Pm-3m Cu3Au(100) on Fm-3m SrO(100)
functional: r2SCAN+rVV10
remark: this method failed a lab check: work of separation
work of separation per unit area: 0.971 J/m^2

P4/nmm BiOCl (001) grown on R-3c LaAlO3 (01-12)
functional: r2SCAN+rVV10
minimum distance across the interface d_min: 3.13 Å

ZrSi2 (Cmcm)
functional: DFT-r2SCAN
net magnetic moment μ: 0.0 μB per atom

P-3m1 TiS2(0001) on P63/mmc MoTe2(0001)
functional: r2SCAN+rVV10 with HSE06 band edges
VBO (TiS2 − MoTe2): -0.250 eV
CBO (TiS2 − MoTe2): -0.845 eV

InxGa1−xAs (x = 0.5625)/InxAl1−xSb (x = 0.375) heterostructure, (001) orientation, at the in-plane lattice constant of InAs
functional: HSE06+SOC
CBO (In0.375Al0.625Sb − In0.5625Ga0.4375As): 1.27 eV
VBO (In0.5625Ga0.4375As − In0.375Al0.625Sb): -0.337 eV
calculated band gap Eg of In0.5625Ga0.4375As: 0.208 eV
calculated band gap Eg of In0.375Al0.625Sb: 1.14 eV

Al2Nb5C3 (R-3m)
functional: DFT-r2SCAN
r²SCAN adhesion energy per unit area on ruthenium (0001): 5.25 J/m^2
Wad/W_coh with Ru(0001) (r2SCAN): 0.933

P63/mmc Hf2S(0001) on Fm-3m Cu(111)
functional: r2SCAN+rVV10
work of separation per unit area: 3.95 J/m^2
minimum distance across the interface d_min: 2.52 Å
work function difference (Hf2S minus Cu): -0.417 eV

Fm-3m Pt(111) on P-3m1 BaMg2Sb2(0001)
functional: r2SCAN+rVV10 with HSE06 band edges
remark: this method failed a lab check: a barrier's change between two metals on one substrate
n-SBH: 0.468 eV
p-SBH: 0.698 eV

GaS on SnSe2
functional: r2SCAN+rVV10 with HSE06 band edges
CBO (GaS − SnSe2): 1.52 eV

Na2Sn(OH)6 bilayer
functional: r2SCAN+rVV10
remark: this method failed a lab check: normal stiffness
normal stiffness Kn: 125 GPa/nm

Fd-3m YPt2 (111) grown on Fm-3m Pd (111)
functional: r2SCAN+rVV10
work of separation per unit area: 4.17 J/m^2
minimum distance across the interface d_min: 2.45 Å
work function difference (YPt2 minus Pd): -1.59 eV

Im-3m Cs (110) grown on Fd-3m La2Hf2O7 (110)
functional: r2SCAN+rVV10
minimum distance across the interface d_min: 2.84 Å
interfacial dipole shift: 0.375 eV

I4/mmm NbPd3 (112) grown on P6_3mc AlN (11-20)
functional: r2SCAN+rVV10
minimum distance across the interface d_min: 2.01 Å
interfacial dipole shift: 0.900 eV

monolayer HfNCl stacked on monolayer PtTe2
functional: HSE06 with r2SCAN's spin-orbit shift
calculated band gap Eg of PtTe2: 0.646 eV
calculated band gap Eg of HfNCl: 3.37 eV

I4/mmm Sr3Ti2O7(001) on P42/mnm SnO2(100)
functional: r2SCAN+rVV10
work of separation per unit area: 0.560 J/m^2
minimum distance across the interface d_min: 2.65 Å
interfacial dipole shift: -1.92 eV

Sb2Te2Se bilayer
functional: r2SCAN+rVV10
remark: this method failed a lab check: work of separation
separation energy per unit area: 0.314 J/m^2